Formula, Case, Theory, Remark, Result
non-crystalline In–Ga–Zn oxide with [In]:[Ga]:[Zn] = 1:1:4, "Zn atom (bonded to 4 O at 1.94 to 2.01 Å), no defects, quench #2", LAK on r²SCAN geometries, "such values missed their lab check; a learned potential made the glass; the sign means little, as η is near 1", ⁶⁷Zn quadrupolar coupling constant C_Q 14.6 MHz
reduced-density amorphous InGaZnO4 (ρ = 4.75 g cm⁻³), "Zn atom (bonded to 4 O; 2.53 Å from the defect) at interstitial H (charge -1; as a hydroxyl; nearest metals Ga at 2.4 Å, Ga at 2.5 Å, Zn at 2.5 Å, Zn at 3.2 Å and In at 3.4 Å)", LAK on r²SCAN geometries, "such values missed their lab check; a learned potential made the glass; metals trap two of the electrons, and in HSE06 such forms are almost never as stable as charge +1; includes a lasting rearrangement of the glass", ⁶⁷Zn quadrupolar coupling constant C_Q 23.8 MHz
non-crystalline In–Ga–Zn oxide with [In]:[Ga]:[Zn] = 1:2:1, "Zn atom (bonded to 4 O; 3.53 Å from the defect) at an O vacancy holding one H (charge +1; as H on metal; the missing O was bonded to 1 In, 1 Ga and 1 Zn; nearest metals Ga at 1.7 Å, Zn at 1.9 Å, In at 2.9 Å, Zn at 3.5 Å and Ga at 3.5 Å)", LAK on r²SCAN geometries, such values missed their lab check; a learned potential made the glass; includes a lasting rearrangement of the glass, ⁶⁷Zn quadrupolar coupling constant C_Q 20.2 MHz
amorphous gallium zinc oxide with an atomic Ga:Zn ratio of 1:1, "Zn atom (bonded to 4 O; 3.08 Å from the defect) at an O vacancy holding one H (charge -1; as H on metal; the missing O was bonded to 2 Ga and 1 Zn; nearest metals Ga at 1.9 Å, Zn at 1.9 Å, Ga at 2.4 Å, Zn at 3.2 Å and Ga at 3.3 Å)", DFT (r2SCAN), "such values missed their lab check; a learned potential made the glass; metals trap two of the electrons, and in HSE06 such forms are almost never as stable as charge +1", ⁶⁷Zn quadrupolar coupling constant C_Q -21.1 MHz; quadrupole asymmetry parameter η 0.74
non-crystalline In–Ga–Zn oxide with [In]:[Ga]:[Zn] = 1:3:6, "Zn atom (bonded to 4 O at 1.91 to 1.98 Å), no defects, quench #1", r²SCAN with semicore states, such values missed their lab check; a learned potential made the glass, ⁶⁷Zn quadrupolar coupling constant C_Q -16.5 MHz
amorphous In-Zn oxide (In:Zn = 1:3), "Zn atom (bonded to 4 O at 1.91 to 2.06 Å), defect-free, quenched sample 3", DFT (r2SCAN), such values missed their lab check; a learned potential made the glass, ⁶⁷Zn quadrupolar coupling constant C_Q 18.7 MHz; quadrupole asymmetry parameter η 0.21
amorphous In-Ga-Zn oxide (In:Ga:Zn = 5:1:6), "Zn atom (bonded to 4 O; 2.39 Å from the defect) at interstitial H (charge -1; as a hydroxyl; nearest metals Zn at 2.4 Å, Ga at 2.5 Å, Zn at 2.6 Å, In at 2.8 Å and In at 3.0 Å)", HSE06 on r²SCAN geometries, "such values missed their lab check; a learned potential made the glass; it may ionize in a larger cell; metals trap two of the electrons, and in HSE06 such forms are almost never as stable as charge +1", ⁶⁷Zn quadrupolar coupling constant C_Q 31.1 MHz
non-crystalline In–Ga–Zn oxide with [In]:[Ga]:[Zn] = 1:1:2, "Zn atom (bonded to 4 O and 1 H; to 4 O without the defect; 2.20 Å from the defect) at interstitial H (charge -1; as H on metal; nearest metals In at 1.8 Å, In at 1.9 Å, Zn at 2.2 Å, Zn at 2.9 Å and Zn at 3.2 Å)", DFT (r2SCAN), such values missed their lab check; a learned potential made the glass; usually not the lowest form at this charge; includes a lasting rearrangement of the glass, ⁶⁷Zn quadrupolar coupling constant C_Q -17.6 MHz; quadrupole asymmetry parameter η 0.73